- Al3 Cu3 F6 N2 (#115), P = 8 GPa: PET-MAD-S 1.6 (machine-learned potential) cell volume per atom 9.7 Å³ per atom
- Sr3ZrTi2O9 (P4/mmm): rigid-ion Morse (force field) elastic stiffness coefficient c44 99.67 GPa
- Ba2SrTi3O9 (Amm2): MACE-MPA-0+D3(BJ) (machine-learned potential) lowest zone-center optical phonon frequency (negative if imaginary) -87.31 cm^-1
- intermetallic NiCoIrAl₃ (#99): PET-OMat-S (machine-learned potential) elastic stiffness coefficient c44 121.7 GPa